We ran DFT-r2SCAN on Na8OSe3 (space group Pm-3m) (remark: doubtful: the cell and its end members may not have kept one structure) and found that its mixing energy relative to Na2Se and Na2O in the Fm-3m structure is 76 meV per atom.